Computed values

With r²SCAN, we obtain for a Si dangling bond (backed by two O and one Si) with P in place of the Si near the interface of SiO2 on Si(110) (1.4 Å into the amorphous SiO2 from interface 1) (remark: one site in one model; shallow levels aren't counted) a stable defect charge state q from VBM to CBM of Si of 0.00 e.